First-principles data

Task: estimate the WC result for the PtRhSr4(001) surface (#15) (5.6 Å film).
Answer: work function Φ 0.93 eV

Q: What does DFT (r2SCAN) give for the GaZnZr4C2(11-20) surface (#187) (8.2 Å film)?
A: The work function Φ is 2.94 eV.

Task: estimate the hybrid DFT (HSE06) result for the (100) surface of Cu3Sn (I4/mmm) (3.8 Å film) (remark: doubtful).
Answer: work function Φ 4.39 eV

Q: What does r²SCAN+rVV10 give for the (100) surface of VCr5 (Cmmm) (12.0 Å film)?
A: The work function Φ is 4.93 eV.